rhombohedral Y$_{3}$MgRh$_{8}$ in R3m, rhombohedral / DFT-r2SCAN / reflectance at a wavelength of 450 nm 60 % / reflectance at a wavelength of 550 nm 66 % / reflectance at a wavelength of 633 nm 69 % / reflectance at a wavelength of 650 nm 69 %